DFT results

With PBE+D3(BJ), we obtain for hexagonal ZnGeN2 (zinc germanium nitride) (#187) (remark: doubtful) a lattice constant c of 5.383 Å.